monoclinic CdInGaSe2Te2 in C2, #5 by DFT-HSE06 -> calculated E_gap 1.8 eV